Compound; Space group; Theory; Result; measured
Ti5Mo2C3N4; R-3m; r2SCAN meta-GGA; "mass density 6.37 g cm⁻³; E_hull (compound itself excluded from the hull) 19 meV/atom; cohesive energy E_c 6.77 eV atom⁻¹; density of states at the Fermi level 0.29 per eV per atom"; -
HgWO4 (mercuric tungstate); C2/c; r2SCAN+rVV10; magnetic moment 0.0 μB per atom; -
CdZrF6; Fm-3m; r2SCAN+U; calculated band-gap energy 6.8 eV; -
CsSbAsF7; P21; HSE06 hybrid DFT; calculated direct band gap 5.88 eV; -
Li3TlHg2Te4; R3m; HSE06 hybrid DFT; calculated direct band gap 0.82 eV; -
Th3C4N2; C2/m; r2SCAN meta-GGA; bulk modulus 126 GPa; -
Ba2TiO4 (dibarium titanate); P21/c; r2SCANh; "calculated direct band gap 5.75 eV; calculated E_g^SOC 5.62 eV; mass density 5.18 g cm⁻³; E_hull (compound itself excluded from the hull) -21 meV/atom"; density = 5.3 g/cm³ (pycnometric)
CsKPa2Se6; Fm-3m; r2SCAN+rVV10; calculated direct band gap 1.08 eV; -
MnIrP; Pnma; r2SCAN meta-GGA; magnetic moment 1.2 μB per atom; -
ThOsGe3; I4mm; r2SCAN meta-GGA; bulk modulus 123 GPa; -
Sm2CuIn3; Pmm2; r2SCAN meta-GGA; formation energy from the elements -0.5 eV atom⁻¹; -
PtRuTe4; P2/m; r2SCAN meta-GGA; first-step O2 uptake by mass 11.9 %; -